Simulation summary

RPBE on r2SCAN geometries predicts that Sn_Ru at the (10-11) CTB in hexagonal Ru [P6_3/mmc] (remark: not checked against measurements) has an E_seg at the tighter in-plane site of the fault, negative for binding of -0.165 eV and a segregation energy at the lowest-energy site near the fault (negative = bound) of -0.187 eV.
scalar-relativistic MP2 predicts that a pair of neutral F and Ru atoms in vacuum (lowest electronic state found, relative to the separate atoms) (remark: not checked against measurements) has a V(r = 0.3 Å) of 3035.5 eV, a V(r = 0.35 Å) of 2066.4 eV, a V(r = 0.4 Å) of 1465.7 eV, a V(r = 0.45 Å) of 1070.8 eV, a V(r = 0.5 Å) of 790.2 eV and a V(r = 0.6 Å) of 425.3 eV.
DD-r2SCAN gives Ti on Hf's site in monoclinic HfO2 [P21/c] (net spin 0 μB at charge 0 and 1 μB at charge -1) (remark: the host also self-traps holes; such barriers missed their lab check, and real ones can be far lower) a Marcus barrier for hole capture in charge state -1 of 2.08 eV.
r2SCAN+rVV10 gives Sc,Ta:Hf0.5Zr0.5O2, orthorhombic Pbcn, 6.25% Sc + 6.25% Ta on cation sites (stress-free, one quasi-random Hf14Zr14Sc2Ta2O64 cell) (remark: not checked against measurements) a smallest pseudocubic lattice constant of 4.926 Å, a b_pc (a_pc ≤ b_pc ≤ c_pc) of 5.199 Å and a pseudocubic long-axis length of 5.695 Å.
ωB97M-V without VV10//ωB97X-D3(BJ) predicts that gaseous Al(SiH3)3 (name: tris(silyl)aluminium) (remark: not checked against measurements) has a rotationally averaged electronic polarisability in the static limit of 19.7 Å³.
RPBE-D3//r2SCAN+rVV10 gives Si(nPr)(OMe)3 adsorbed on β-Si3N4(0001) with 6.0 F and 6.0 NH per nm² (coverage 0.67 per nm², intact) (remark: not checked against measurements) an adsorption energy, negative when adsorption is favourable of -0.72 eV.
harmonic transition-state theory on RPBE//rev-vdW-DF2 predicts that the elementary step C2H5* + * → CH3CH* + H* on W(110) has a log10(k_1/s⁻¹), forward step, T = 200 °C of 9.1, a log10(k_1/s⁻¹), forward step, T = 300 °C of 9.8, a log10(k_1/s⁻¹), forward step, T = 400 °C of 10.3 and a log10 of the backward rate constant in site⁻¹ s⁻¹ at 300 °C and unit coverages of 5.0.
rev-vdW-DF2//r2SCAN+rVV10 gives tetrakis(dimethylamido)hafnium adsorbed on a full inhibitor layer of 3-hexyne (bound by hexyne → C6H9* + ½ H2; 2.7 per nm²), less one molecule per cell, on bare Cu(111) surface (1.48 nm² cell) (remark: not checked against measurements) a molecular adsorption energy (negative if bound) of -0.75 eV.
CCSD(T)//ωB97X-D3(BJ) predicts that gas-phase ligand exchange between NbF5 and Al(CH3)2Cl to form NbClF4 and Al(CH3)2F (remark: not checked against measurements) has an enthalpy change from reactants to products at 298 K of 1.7 kJ/mol.
non-spin-polarized r2SCAN+rVV10//rev-vdW-DF2 in VASP gives the dissociation of adsorbed Co(PF3)2 to adsorbed Co(PF3) and PF3 on CoSi2(111) (remark: the same calculation in rev-vdW-DF2 missed its lab check; these minima needn't be the lowest) a ΔE‡_fwd relative to the local minimum adjoining the TS on the reactant side of 0.881 eV and a reverse barrier from the local minimum just after the transition state of 0.289 eV.
r2SCAN meta-GGA predicts that a F interstitial defect (F_i) in monoclinic Al3YN4 [Cm] (an ordered alloy) has a Bader charge of the F atom in charge state -1 of -0.93 e.
CCSD(T)//PBE0-D3(BJ) predicts that the gas-phase reaction CH2CHC(O)CHCHCCH → CHCCHCHCO + CH2CH (remark: not checked against measurements) has a molar enthalpy of reaction at 298 K of 372.0 kJ/mol.
ωB97M-V//r2SCAN+rVV10 gives the reaction Co* + 2 Cl* + 2 pyridine(g) → Co vacancy + CoCl2(py)2(g) (py = pyridine) at a top Co atom (originally bonded to 5 Cl) on CoCl2(10-14) (1.49 nm² cell) (remark: not checked against measurements) an energy of the overall reaction per atom removed of 0.53 eV.
RPBE//rev-vdW-DF2 gives the elementary step CH2CHCH* → CH2CHC* + H* at the Co/Si-terminated (100) surface of CoSi a barrier height from the adsorbed reactant to the transition state of 1.10 eV.
HSE06 hybrid DFT predicts that a dangling bond on an N atom bonded to two Si, near Si3N4/polar-GaN interfaces (2.7 Å into the amorphous Si3N4 from interface 1, the Ga face, (0001), of GaN against Si3N4, total charge 0, reaction: N-H + H′2 → N-H′ + HH′) (remark: one path at one site in one model; the bonds that change differ from those named; an end point may not be fully relaxed; not checked against measurements) has a FS energy vs. lone neutral passivated center and H2(g) of 0.89 eV.
r2SCAN-D4//ωB97X-D3(BJ) gives the GaO⁻ + OH channel of dissociative attachment to GaO(OH) in the gas phase (remark: not checked against measurements) a thermodynamic threshold (T = 0 K) of 1.21 eV.
HSE06 on r2SCAN geometries predicts that a Zn atom (bonded to 4 O; 2.01 Å from the defect) at an O vacancy (charge +2; the missing O was bonded to 2 Ga and 1 Zn; nearest metals Zn at 2.0 Å, Ga at 2.2 Å, Ga at 2.3 Å, Ga at 2.5 Å and Ga at 3.3 Å) in amorphous oxide with a metal composition of In:Ga:Zn = 2:1:1 (remark: such values missed their lab check; a learned potential made the glass) has a C_Q (e²qQ/h) of ⁶⁷Zn of 25.6 MHz.
CCSD(T)//ωB97X-D3(BJ) predicts that the silylation channel of the gas-phase MoO2Br2 + SiH4 reaction leading to MoO2(SiH3)Br + HBr (remark: not checked against measurements; a species has a lower, rearranged form) has an enthalpy change from reactants to products at 298 K of 116.6 kJ/mol.
transition-state theory on optB88-vdW//r2SCAN+rVV10 predicts that the reaction O-H* + Ru(dmbd)(CO)3 → O-Ru(CO)3(dmbd·H)* (Ru(dmbd)(CO)3 = tricarbonyl(2,3-dimethylbutadiene)ruthenium) at a full inhibitor layer of (dimethylamino)trimethylsilane (bound by SiMe3(NMe2) + H* → SiC3H9* + C2H7N; 2.8 per nm²) on amorphous SiO2 with 4.1×10¹⁴ OH/cm² (1.45 nm² cell, gas at 10 Pa) (remark: not checked against measurements; a higher saddle may lie on the way; one patch of a glass that a learned potential made; the slab has a lower form; with estimated vibrations) has an Arrhenius E_a of the reaction from the adsorbed state at 250 °C of 3.61 eV, a log10 of the surface reaction rate constant relative to the adsorbed state, k in s⁻¹, T = 250 °C of -23.7, a base-10 logarithm of the reverse rate coefficient in s⁻¹ at 250 °C of -3.9 and a log10 of the reaction probability at 250 °C of -35.8.
HSE06 on r2SCAN+rVV10 geometries predicts that 2H-MoS2 (P63/mmc) with P on 2.08% of the S sites (7.7×10²⁰ cm⁻³) (bulk layered crystal, periodic array of neutral dopants, at the undoped r2SCAN+rVV10 lattice, no spin-orbit coupling) (remark: this method missed its lab check) has a calculated Δ(E_C − E_V) of the pristine host with the same density p of jellium-compensated holes of -0.056 eV, an optical mass m_opt with the acceptors replaced by host atoms and jellium at the same hole count of 0.774 mₑ and an unscreened plasma energy of the pristine host with as many holes and a uniform compensating background charge of 1.17 eV.
DD-r2SCAN + one-dimensional multiphonon theory with HSE06 coupling predicts that a H interstitial defect (H_i) in 4H-SiC [P6_3mc] (net spin 1 μB at charge 0 and 0 μB at charge -1, in a metastable form at charge -1) (remark: one charge is never the lowest (negative U); such values missed their lab check badly, and real capture can be far faster) has a direct multiphonon-emission cross section for conduction-band electron capture at 300 K, q = 0 of 4.8e-20 cm².
scalar-relativistic r2SCAN gives an isolated pair of neutral Fe and Bi atoms (lowest electronic state found, head-on collision, by centre-of-mass energy) (remark: not checked against measurements; lacks spin-orbit coupling, which matters here) an internuclear separation at closest approach for E = 1 eV of 1.967 Å, an internuclear separation at closest approach for E = 3 eV of 1.862 Å, an internuclear separation at closest approach for E = 10 eV of 1.668 Å, an internuclear separation at closest approach for E = 30 eV of 1.436 Å, an internuclear separation at closest approach for E = 100 eV of 1.156 Å and an internuclear separation at closest approach for E = 300 eV of 0.904 Å.
LAK on r2SCAN geometries predicts that an O atom (bonded to 2 Ga and 1 Zn at 1.84 to 2.02 Å) in amorphous oxide with a metal composition of In:Ga:Zn = 2:2:1 (defect-free, quenched sample 5) (remark: such values missed their lab check; a learned potential made the glass) has a ¹⁷O quadrupolar coupling constant C_Q of 5.25 MHz.
rev-vdW-DF2 with HSE06 band edges predicts that P replacing Ge (P_Ge) in cristobalite-like GeSe2 [I-42d] (with the pure elements as reservoirs) (remark: not checked against measurements) has a formation energy with the Fermi level at midgap of 1.11 eV and a thermodynamically stable charge state at E_F = E_VBM + E_g/2 of 1 e.